Computed values

## Ru (ruthenium) (space group P6$_{3}$/mmc), ordered alloy with Sn substituting for 1 of 16 Ru atoms, neutral Ru$_{15}$Sn supercell, space group P-6m2, uniaxial tension along [0001], all other stress components relaxed
r2SCAN meta-GGA results
remark: run without spin, though a magnetic state lies lower at the highest stress
transverse strain (along [2-1-10], at 1% tensile strain): -0.2 %
transverse strain (along [2-1-10], at 2.5% tensile strain): -0.6 %
transverse strain (along [2-1-10], at 5% tensile strain): -1.1 %
transverse strain (along [2-1-10], at 7.5% tensile strain): -1.5 %
transverse strain (along [2-1-10], at 8.8% tensile strain): -1.7 %
transverse strain (along [2-1-10], at 10% tensile strain): -2.0 %

## GaAlAs$_{2}$:Mg (P-4m2, 12.5% of Ga sites, [Mg] = 1.4×10²¹ cm⁻³), ordered alloy phase, periodic dopants in the neutral charge state, undoped r2SCAN lattice vectors, spin-orbit effects omitted
r2SCAN meta-GGA results
remark: not checked against measurements
dopant scattering potential for holes (rms matrix element times cell volume, between states 0.78 Å⁻¹ apart and 0.23 eV from the band edge): 52 eV Å³